Simulation summary

Si dangling bond with one Ge, one O and one Si neighbour near the interface of HfO₂/SiO₂ on (001)-oriented Si₀.₅Ge₀.₅ strained to Si, 0.4 Å into the Si0.5Ge0.5 from interface 4, the lower (001) face of Si0.5Ge0.5 against SiO2, total charge 0, reaction: Si-H → bare Si + H in a nearby bond by HISS (remark: one path at one site in one model; the bonds that change differ from those named; the same calculation in HSE06 missed its lab check) => barrier for the forward reaction 3.12 eV, reverse activation energy 1.10 eV, energy change of the reaction (products minus reactants) 2.02 eV
Cu3/Rh(111), lowest-energy isomer identified, without surface reaction by RPBE (remark: the same calculation in r2SCAN+rVV10 missed its lab check) => energy per atom to break the cluster up completely into isolated adatoms on the surface 0.21 eV, detachment energy of one atom to an isolated adatom 0.42 eV, E_form per atom (vs. bulk metal) 0.25 eV, per-atom atomization energy of the supported cluster, to free atoms and the bare surface 2.79 eV
β-Si₃N₄(0001) covered with NH₂ (6.0 nm⁻²) and NH (6.0 nm⁻²), band of the C-H stretch of CH3 bonded to N (the lower in wavenumber of 2 such; 2 modes per cell) at the reacting site after the step N-H* + SiMe2(NMe2)2 → N-SiMe2(NMe2)* + HNMe2, cell area 1.5 nm² by r2SCAN+rVV10 (remark: such values missed their lab check in r2SCAN+rVV10; the product may have lower forms) => minimum harmonic wavenumber among the band's modes 2919 cm^-1, highest harmonic frequency in the band 2929 cm^-1
Si3Ge (P-4m2) with B on 4.17% of the Si sites (1.5×10²¹ cm⁻³), ordered alloy, periodic array of neutral dopants, site beside 4 Si, at the undoped r2SCAN lattice, site symmetry -42m, no spin-orbit coupling by DFT (r2SCAN) (remark: not checked against measurements; another form is close in energy, and other methods may prefer it) => ΔE_VBM (doped minus undoped, host cores aligned) 0.143 eV, remaining spectral weight at the top of the valence band 99 %, percentage contribution of boron to the valence band maximum (VBM) 3.6 %, ΔE_CBM (doped minus undoped, host cores aligned) 0.046 eV, fraction of spectral weight preserved at the conduction band edge 99 %, CBM weight on B 0.0 %
cyclo[CH₂CH₂CH₂CH₂CH₂CH₂] on Ru/Si-terminated RuSi(110) in the CsCl structure type by rev-vdW-DF2 (remark: this method missed its lab check on binding energies) => ΔG_ads (harmonic approximation, 200 °C, 10 Pa) 0.55 eV, ΔG_ads (harmonic approximation, 300 °C, 10 Pa) 0.78 eV, ΔG_ads (harmonic approximation, 400 °C, 10 Pa) 1.01 eV
CH₂CHCH on a C54 TiSi₂(131) surface terminated by both Si and Ti atoms (indexed with a < b < c) by rev-vdW-DF2 => d_min(C–Si), adsorbate C to surface Si 1.88 Å, d_min(C–Ti), adsorbate C to surface Ti 2.28 Å, d_min(H–Ti), adsorbate H to surface Ti 2.07 Å, r_max(C–H), adsorbate-internal bonds 1.12 Å, max. C-C bond length (adsorbate) 1.43 Å
O interstitial in amorphous In-Zn-O (In:Zn = 5:1), peroxo species when q = 0, r(O–In) = 2.19, 2.20, 2.64 Å and, for the partner atom, r(O′–In) = 2.13, 2.29 Å by HISS (remark: a learned potential made the glass; not checked against measurements, and a related check on crystals missed; one site in one model; includes a lasting rearrangement of the glass) => E_CBM - E(0/2−) 0.66 eV, E(0/2−) - E_VBM 2.14 eV
reaction RuF₂(OH)(g) + e⁻ → RuF₂⁻(g) + OH(g) by PBE0-D3(BJ)//ωB97X-D3(BJ) (remark: not checked against measurements) => thermochemical threshold at 0 K 0.60 eV
orthorhombic (Pca2_1) Hf₀.₅Zr₀.₅O₂(001) ferroelectric capacitor with Ti-terminated TiN(111) electrodes at zero bias, 8 cation planes thick, ordered alloy, rock-salt TiN strained to fit the film, abrupt single-domain model, polarization counted from cubic fluorite, with Ti in place of all the outermost cations at its top interface, polarized toward the top interface by PBEsol with a finer k-mesh on r2SCAN+rVV10 geometries (remark: the same calculation in HSE06 missed its lab check; sensitive to spin; the film became distorted at an interface) => electron barrier height for polarization directed away from the interface 0.73 eV, electron Schottky barrier height with polarization pointing toward the interface 0.58 eV, hole injection barrier at the electrode from which the polarization points away 3.30 eV, hole Schottky barrier height with polarization pointing toward the interface 3.45 eV
single nickel solute atom on a substitutional site 4.6 Å below the (111) surface of platinum by BEEF-vdW on rescaled rev-vdW-DF2 geometries (remark: the same calculation in rev-vdW-DF2 missed its lab check on pure metals; magnetic, but relaxed without spin) => energy of substituting an atom from ferromagnetic solid nickel for platinum, with the removed atom going to solid platinum -0.17 eV
P42/nmc tetragonal Hf₀.₅Zr₀.₅O₂, Y on 12.5% of cation sites, compensating O vacancies on 3.12% of O sites, epitaxially strained to the (111) plane of the polar phase at +2% biaxial strain, in its own lowest-energy orientation, single Hf₁₄Zr₁₄Y₄O₆₂ SQS by r2SCAN+rVV10 (remark: not checked against measurements; the tetragonal cell is distorted, and is tetragonal only on average) => shortest lattice parameter of the pseudocubic cell 5.141 Å, intermediate-length cell edge in the pseudocubic setting 5.153 Å, pseudocubic long-axis length 5.201 Å
isolated neutral P–Se atom pair, lowest electronic state found, unrestricted calculation by scalar-relativistic r2SCAN => net number of unpaired electrons at 0.2 Å 1, net number of unpaired electrons at 0.25 Å 5, net number of unpaired electrons at 0.3 Å 1, net number of unpaired electrons at 0.35 Å 3, net number of unpaired electrons at 0.4 Å 3, net number of unpaired electrons at 0.45 Å 3
aqueous cleavage of the Si-O bond of SiF2-O in the ring SiF2O(SiH2O)3 (a cluster model of SiO2) by HF, associative pathway, 3 additional explicit waters, etchant concentration 1 mol/L by PBE0-D3(BJ)/SMD//B3LYP-D4 (remark: this method missed its lab check) => Gibbs free energy barrier at 25 °C (largest rise from the reactants or any preceding minimum) 54.0 kJ/mol, per-bond log10 TST rate (rate in s⁻¹) for 1 M etchant at T = 25 °C 3.3
gaseous WF3(NH2), name: amidotrifluorotungsten by ωB97X-D3(BJ) => Hirshfeld charge of the tungsten atom 0.58 e, least positive Hirshfeld partial charge among the fluorine atoms -0.21 e, most positive Hirshfeld charge on a single F atom -0.18 e, Hirshfeld charge of the amido ligand -0.01 e
substrate-free ZrO₂ film with a thickness of 8 cation layers, cut parallel to the (110) plane of the polar Pca21 crystal, polar axis [001], NH₃-covered surfaces (3 NH₃/37 Å² each) by one-shot HSE06 on r2SCAN+rVV10 orbitals and geometries (remark: not checked against measurements; some molecules are loosely bound and turn easily; sensitive to the arrangement of H; the k-mesh can miss a band edge) => bulk-referenced electron affinity (average of the two surfaces) 0.57 eV
gaseous Sn(NEtMe)4⁺, doublet, cation of: tetrakis(ethylmethylamido)tin by ωB97X-D3(BJ) => Hirshfeld charge of the tin atom 0.68 e, least positive Hirshfeld charge on one ethylmethylamido ligand -0.03 e, most positive Hirshfeld charge on one ethylmethylamido ligand 0.41 e, Hirshfeld atomic spin population of tin 0.02, lowest Hirshfeld spin population on one ethylmethylamido ligand 0.00, highest Hirshfeld spin population on one ethylmethylamido ligand 0.96
otherwise clean Si(001)-2×1 with one Ge atom in the nearest top site of the same kind that isn't bonded to the site, reaction GeH3* → GeH2* + H* (decomposition of an adsorbed fragment; the group's H moves to a surface Si atom that is three or more bonds from its site, and its Ge atom bonds to a surface Ge atom that is two bonds from its site) at the two atoms of one dimer (Si-GeH3 and Si-H), 2.36 nm² surface cell by transition-state theory on rev-vdW-DF2//r2SCAN+rVV10 (remark: r2SCAN+rVV10 missed its lab check on barriers; a bare dimer is flat rather than buckled in some state; a lower path may exist; a spin crossing wasn't calculated; a structure isn't fully relaxed) => log10 of the rate constant in s⁻¹ at 400 °C 7.5, log10 of the rate constant in s⁻¹ at 600 °C 8.7, log10 of the rate constant in s⁻¹ at 800 °C 9.4, log10 of the rate constant in s⁻¹ at 1000 °C 9.9
the transition state of the gas-phase oxidative addition Ir(acac)(CO)2 + CH4 → IrH(acac)(CH3)(CO)2, singlet path; acac: acetylacetonate by ωB97X-D3(BJ) => absolute frequency of the imaginary mode 973 cm^-1, Hirshfeld fragment charge (first reactant) -0.03 e
atomic Cl adsorbed on Al-terminated Al3Ti(110) by r2SCAN+rVV10//rev-vdW-DF2 (remark: the same calculation in rev-vdW-DF2 missed its lab check) => surface binding energy of the adsorbate, Eb (negative if bound) -3.74 eV, ΔE_form (ref. HCl(g) and H₂(g)) -1.47 eV
SiO₂ on (001) silicon (model 2), O atom (bonded to 2 Si at 1.62 Å with an angle of 132°; 3.2 Å from the defect's centre; 4.8 Å into the amorphous SiO2 from the interface) at interstitial H (charge -1; 3.8 Å into the amorphous SiO2 from the interface) in a stack by HSE06 ΔSCF (remark: atoms' shifts narrowly missed their lab check; one small model of the interface) => O 1s CLS vs. mean BE inside defect-free a-SiO₂ -0.55 eV
LaPt₂B in P6₂22, r²SCAN geometry by DFT-PBEsol => ρλ along the a axis at constant λ 35.9 ×10⁻¹⁶ Ω m², resistivity–mean free path product for transport along c, constant-λ approximation 21.2 ×10⁻¹⁶ Ω m², ρ0λ from the directionally averaged conductivity in the constant-mean-free-path approximation 29.2 ×10⁻¹⁶ Ω m²
H₃PO₄-mediated Si–O bond cleavage of Si(OH)₃-OH in water, associative pathway, 3 additional explicit waters, etchant concentration 1 mol/L by ωB97M-V/SMD//B3LYP-D4 (remark: this method missed its lab check; the change with temperature is unreliable) => Gibbs free energy barrier at 80 °C (largest rise from the reactants or any preceding minimum) 74.2 kJ/mol, per-bond log10 TST rate (rate in s⁻¹) for 1 M etchant at T = 80 °C 1.9, Gibbs free energy barrier at 160 °C (largest rise from the reactants or any preceding minimum) 91.6 kJ/mol, per-bond log10 TST rate (rate in s⁻¹) for 1 M etchant at T = 160 °C 1.9
an isolated pair of neutral Ne and Rb atoms, lowest electronic state found, head-on collision, by centre-of-mass energy by scalar-relativistic r2SCAN (remark: not checked against measurements) => distance of closest approach at 1000 eV 0.4567 Å, distance of closest approach at 3000 eV 0.2984 Å
isolated neutral Sn–Sb atom pair, lowest electronic state found, relative to the separated-atom limit by scalar-relativistic LDA (remark: not checked against measurements) => energy relative to the separated atoms at R = 0.35 Å 9369.4 eV, energy relative to the separated atoms at R = 0.4 Å 6531.8 eV, energy relative to the separated atoms at R = 0.45 Å 4746.3 eV, energy relative to the separated atoms at R = 0.5 Å 3524.1 eV, energy relative to the separated atoms at R = 0.6 Å 1996.2 eV, energy relative to the separated atoms at R = 0.7 Å 1161.6 eV
rhombohedral InSe, B_Se, at the 3a Wyckoff position with 3 In nearest neighbours, average distance 2.65 Å by DD-RSH-CAM => most positive thermodynamically stable charge state 0.00 e, lowest stable net charge -1 e
gas-phase electron-impact dissociative ionization e + Sn(GeH₃)Cl₃ → Sn(GeH₃)Cl₂⁺ + Cl + 2e by r2SCAN-D4//ωB97X-D3(BJ) (remark: not checked against measurements) => thermochemical threshold at 0 K 11.23 eV
bare (111) face of copper, trichloro(cyclopentadienyl)hafnium adsorbed, 0.88 nm² supercell by transition-state theory on optB88-vdW//r2SCAN+rVV10 (remark: not checked against measurements) => Arrhenius activation energy Ea,des for desorption of the intact molecule, T = 250 °C 0.63 eV, common logarithm of k_des in s⁻¹ for the molecularly adsorbed species leaving intact at 150 °C 10.2, common logarithm of k_des in s⁻¹ for the molecularly adsorbed species leaving intact at 250 °C 11.7, common logarithm of k_des in s⁻¹ for the molecularly adsorbed species leaving intact at 350 °C 12.6
Ag in Fm-3m, Ag vacancy at the top of the slip by 1/6[11-2] on (111) by RPBE on r2SCAN geometries (remark: not checked against measurements) => segregation energy at the site closest to the fault plane (negative = bound) -0.023 eV
wurtzite GaN in P6₃mc, Sb_N, most favourable atomic arrangement for each defect charge by hybrid DFT (HSE06) (remark: the spin is unsure; not checked against measurements) => defect relaxation volume in charge state +2 at EF = E_VBM 23.5 Å3, charge-state +2 relaxation volume, Fermi level pinned to the conduction band edge 35.7 Å3, dE_f/dε_∥ ((001) biaxial strain, tension positive, charge state +2, EF = E_VBM) -400 meV/%, strain derivative of the defect formation energy under uniaxial tension along [100], charge state +2, Fermi level at the VBM -136 meV/%
alpha-Al₂O₃, Alᵢ, charge -2, spin 1/2, about C3 symmetry, nucleus: Al with 3 O at 1.89 Å, part of the defect and with the most spin by hybrid DFT (HSE06) (remark: the state is in doubt) => ²⁷Al CQ -30.9 MHz, nuclear quadrupole coupling asymmetry η 0.00, atomic spin population (Voronoi partitioning) 0.326 electrons, net s-electron spin within the atom's projector augmented-wave sphere 0.049 electrons, integrated p spin density inside the atomic PAW sphere 0.115 electrons, integrated d spin density inside the atomic PAW sphere 0.024 electrons
Nb_Mo–H_ad complex in free-standing monolayer 2H-MoTe₂ by hybrid DFT (HSE06) (remark: the same atoms are lower as another defect; a lower bound, as the guest's own compounds aren't counted; not checked against measurements) => neutral defect formation energy under Mo-rich conditions (Nb referenced to bcc Nb, H to H₂ gas) -0.15 eV, neutral defect formation energy under Te-rich conditions (Nb referenced to bcc Nb, H to H₂ gas) -1.15 eV
Pd₂Al₃ in P-3m1, off-stoichiometric, +0.2 at.% Pd by PBEsol + dilute-defect thermodynamics (remark: the same calculation in r2SCAN missed its lab check on diffusion in compounds; a lower path may exist) => Q_eff (Pd vacancy, ∥ c, 300 °C), formation plus migration 3.82 eV, Arrhenius activation energy of Dc for the Al antisite-vacancy pair at 300 °C, including defect formation and migration 5.12 eV, Arrhenius activation energy of Dc for the Pd antisite-vacancy pair at 300 °C, including defect formation and migration 4.28 eV, effective Ea of diffusion by the divacancy mechanism at 300 °C, c direction, sum of formation and migration energies 4.34 eV, apparent activation energy for diffusion parallel to c by the Pd interstitial mechanism at 300 °C, formation and migration energies combined 4.69 eV